crystal; system; method; remark; result
freestanding anatase-phase (I41/amd) TiO2 nanosheet with (100) faces and 8 cation layers; 2×1 cell (72 Å²), 2 O on each side, each exchanged for 2 Cl; r²SCAN+rVV10; "not checked against measurements; the k-mesh can miss a band edge"; "mean ionization potential (IP) of the top and bottom surfaces 8.48 eV; electron affinity E_vac − E_C (avg. of both sides) 5.83 eV; calculated energy gap (counting any surface states) 2.65 eV"
a free-standing (112) film of 8 cation layers cut from tetragonal (P42/nmc) Hf0.5Zr0.5O2; indexed on a 3.6 × 3.6 × 5.2 Å cell, Hf and Zr in alternate planes, with 1 HCl taken up on each face per 37 Å² cell; r²SCAN+rVV10; "not checked against measurements; it may have no barrier to the lower form; sensitive to the arrangement of H; only metastable; the k-mesh can miss a band edge"; "depth of the valence band maximum below the higher of the two surface vacuum levels 8.45 eV; ionisation potential referenced to the lower of the two faces' vacuum levels 8.31 eV; electron affinity of the surface with the higher vacuum level 4.03 eV; electron affinity χ at the face with the lower vacuum level 3.89 eV; calculated energy gap (counting any surface states) 4.42 eV"
free-standing θ-Al2O3(-201) slab (C2/m) with 6 cation layers; indexing cell 11.8 × 2.9 × 5.6 Å, surface cell 2×1, H2O coverage per face: 2 per 41 Å²; r²SCAN+rVV10; "not checked against measurements; sensitive to the arrangement of H; the k-mesh can miss a band edge"; "mean ionization potential (IP) of the top and bottom surfaces 7.39 eV; electron affinity E_vac − E_C (avg. of both sides) 2.54 eV; calculated energy gap (counting any surface states) 4.86 eV"
freestanding (110)-oriented rutile GeO2 (P42/mnm) film 4 cation layers thick; 2×1 slab, coverage of 4 HF per 36 Å² on each face; r²SCAN+rVV10; "the same calculation in HSE06 missed its lab check; some molecules are loosely bound and turn easily; sensitive to the arrangement of H; the k-mesh can miss a band edge"; mean bulk-based ionization potential (IP) of the top and bottom surfaces 8.48 eV
freestanding (100)-oriented tetragonal ZrO2 (P42/nmc) thin film with a thickness of 8 cation layers; bare surfaces, 2 × 1 lateral supercell, indices for lattice parameters 3.6, 3.6 and 5.2 Å; r²SCAN+rVV10; "the same calculation in HSE06 missed its lab check; it may have no barrier to the lower form; only metastable; the k-mesh can miss a band edge"; "ionisation potential from the bulk valence band maximum at the higher-vacuum-level face 8.35 eV; IP (bulk VBM, lower-vacuum-level side) 7.01 eV"
freestanding anatase-phase (I41/amd) TiO2 nanosheet with (101) faces and 6 cation layers; dopants in the second cation layer: 1 Zr for Ti in a bare 2×1 cell of 39 Å²; one-shot HSE06 on r²SCAN+rVV10 orbitals and geometries; "not checked against measurements; the k-mesh can miss a band edge"; "ionization potential (IP) at the face nearest the dopants 8.46 eV; ionization energy at the surface far from the dopants 8.38 eV"
Pca2_1 Hf0.5Zr0.5O2 (111) slab in vacuum (6 cation layers); polar axis c, Hf and Zr in alternate planes, with 1 × (OH⁻ added on the positive face and H⁺ added on the negative face), doped with 2 Y for Hf and 1 O vacancy per 45 Å² cell, dopants in the outermost cation layer at the polarization's negative face; r²SCAN+rVV10; "not checked against measurements; includes a lasting rearrangement of the host; sensitive to the arrangement of H; the k-mesh can miss a band edge"; "IP of the P+ surface 6.58 eV; ionization potential of the negatively polarized surface 5.02 eV; EA of the positively polarized surface 2.68 eV; EA of the negatively polarized surface 1.12 eV; calculated energy gap (counting any surface states) 3.90 eV"
unsupported (11-20)-oriented slab of 8 cation layers from the P-3m1 hexagonal polymorph of La2O3; 2 adsorbed H2O per face per 41 Å² surface unit cell, indices based on a 3.9 × 3.9 × 6.1 Å unit cell; HSE06 on r²SCAN+rVV10 geometries; "this method missed its lab check; sensitive to the arrangement of H; the k-mesh can miss a band edge"; mean bulk-based ionization potential (IP) of the top and bottom surfaces 5.50 eV